Computed values

LDA gives a sheet of TaTeSe a mean distance to the nearest neighbour of 2.627 Å, a height between the outermost atoms of 3.456 Å, a lattice constant a of 3.501 Å and a mean distance from the Ta site to its 6 nearest neighbours of 2.662 Å.

rVV10 predicts that TiAlI6 (space group R3) (on the lattice of TiCrI6) has a mean distance to the nearest neighbour of 2.799 Å and a mean distance from the Al site to its 6 nearest neighbours of 2.798 Å.

PBEsol gives In4Cl3Br (space group P4/mmm) (on the lattice of Ag4Cl3Br) a mean distance to the nearest neighbour of 2.909 Å and a mean distance from the In site to its first shell of neighbours of 3.050 Å.

PBE gives Mo2TiTa (space group P2/m) (fixed TaWMo2 cell) a mean distance to the nearest neighbour of 2.754 Å and a mean distance from the Ti site to its 8 nearest neighbours of 2.771 Å.

PBE predicts that MoWO6 (space group P4mm) (+2.4% (001) biaxial strain, out-of-plane dimension fixed) has a mean distance to the nearest neighbour of 1.843 Å, a shortest distance from Mo to its first shell of neighbours of 1.716 Å and a longest distance from Mo to its first shell of neighbours of 1.945 Å.

PBEsol predicts that ThSb2 (thorium diantimonide) (space group P4/nmm) (+1.5% (110) biaxial strain, out-of-plane dimension fixed) has a mean distance to the nearest neighbour of 3.155 Å, a shortest distance from Sb to its first shell of neighbours of 3.087 Å and a longest distance from Sb to its first shell of neighbours of 3.351 Å.

PBE predicts that CuCo (space group C2/m) (ε = +1.6% along [100], all other strain components zero) has a mean distance to the nearest neighbour of 2.469 Å, a shortest distance from Cu to its first shell of neighbours of 2.490 Å and a longest distance from Cu to its first shell of neighbours of 2.640 Å.

PBE gives Al2Y3 (space group P42/mnm) (ε = +2.4% along [001], all other strain components zero) a mean distance to the nearest neighbour of 3.013 Å, a shortest distance from Y to its first shell of neighbours of 3.088 Å and a longest distance from Y to its first shell of neighbours of 3.945 Å.

PBE gives La2NiAl8 (space group P4/mmm) (+1.12% shear strain between [001] and [110]) a mean distance to the nearest neighbour of 2.825 Å, a shortest distance from Al to its first shell of neighbours of 2.538 Å and a longest distance from Al to its first shell of neighbours of 3.227 Å.

PBE gives Hg2SeTe (space group P-4m2) (ε = -4.5% along [001], all other strain components zero) a mean distance to the nearest neighbour of 2.731 Å, a shortest distance from Hg to its first shell of neighbours of 2.705 Å and a longest distance from Hg to its first shell of neighbours of 2.808 Å.

PBE predicts that a sheet of GaS (gallium monosulfide) has a mean distance to the nearest neighbour of 2.358 Å, a height between the outermost atoms of 4.644 Å, a lattice constant a of 3.625 Å and a mean distance from the S site to its 3 nearest neighbours of 2.358 Å.

PBEsol predicts that Pb2ScNbO6 (PSN) (space group P4/mmm) (fixed Ba2ScNbO6 cell) has a mean distance to the nearest neighbour of 2.159 Å and a mean distance from the Pb site to its 12 nearest neighbours of 2.912 Å.

r2SCAN gives AuCs3Se (space group P63/mmc) (fixed Cs3AuS cell) a mean distance to the nearest neighbour of 3.488 Å and a mean distance from the Se site to its 6 nearest neighbours of 3.320 Å.

PBE predicts that a sheet of Ga2ScSbSe2Te4 has a mean distance to the nearest neighbour of 2.756 Å, a height between the outermost atoms of 6.974 Å, a lattice constant a of 3.940 Å, a lattice constant b of 7.204 Å and a mean distance from the Ga site to its first shell of neighbours of 2.780 Å.

PBEsol gives MnCoPtNi (space group Imma) (-3% biaxial strain in the (001) plane, other dimensions held) a mean distance to the nearest neighbour of 2.519 Å, a shortest distance from Pt to its first shell of neighbours of 2.519 Å and a longest distance from Pt to its first shell of neighbours of 2.565 Å.

PBE predicts that V2TiHfO8 (space group Cmm2) (ε = +2.4% along [100], all other strain components zero) has a mean distance to the nearest neighbour of 1.908 Å, a shortest distance from V to its first shell of neighbours of 1.805 Å and a longest distance from V to its first shell of neighbours of 2.106 Å.